Computed values

Si-I, substitutional vanadium impurity, defect charge 0, total spin 1/2, point symmetry close to D2d by PBEsol on HSE06 geometries (remark: the ground state is unsure; not a gapped ground state in this method; sensitive to the k-mesh) → total silicon spin population -0.48 electrons, total vanadium spin population 1.49 electrons